Calculated properties

Formula; Space group; Case; Method; Remark; Heat of solution ΔH_sol from the pure element [eV]
ZrNiBi; F-43m; dilute Si solute; r²SCAN; "it replaces Bi; with a chemical potential of -0.38 eV for the replaced atom"; -1.84
C49 zirconium disilicide; -; Zn in dilute solid solution; r²SCAN; "it replaces Si; with a chemical potential of -0.01 eV for the replaced atom"; 0.07